Computed values

Q: What does HSEsol give for SrSc2HfO6 (strontium scandium hafnium oxide) (Imm2, No. 44) (+1.5% equibiaxial strain in (001))?
A: The theoretical band gap is 5.48 eV.

Q: What does rVV10 give for rock-salt GeSe (Fm-3m) (remark: doubtful: the gap is so narrow that the bands may be crossed or inverted)?
A: The theoretical band gap is 0.12 eV.
Experiment gives GeSe (Pnma) a band gap of 1.08 eV (indirect).

Task: estimate the DFT (PBE) result for CeLaTa2S2 (cerium lanthanum tantalum sulfide) (P4mm, No. 99).
Answer: theoretical band gap 0.00 eV

Q: What does PBE+D3(BJ) give for GaIn2Te2S2 (Pm, No. 6) (uniaxially strained by +3% along [100])?
A: The theoretical band gap is 0.00 eV.